Simulation summary

rev-vdW-DF2 run on the reaction Si3H8* → SiH3SiHSiH3* + H* on Si-terminated C54-TiSi2(111) precovered with 5.9 I per nm², 1.36 nm² cell (remark: the layer has a lower arrangement that the search missed) finished: Si-H distance in the transition state (breaking bond) = 1.98 Å, magnitude of the transition state's imaginary frequency (rigid slab) = 449 cm-1, net Bader charge on the adsorbate in the transition state = -0.38 e, zero-point correction to the forward barrier = -0.08 eV
r2SCAN + T-matrix run on diamond-cubic Ge (space group Fd-3m), interstitial Mg, charge +2 (remark: not checked against measurements) finished: lowest resonant phonon-scattering frequency (sharp or broad, from the scattering phase shifts) = 3.8 THz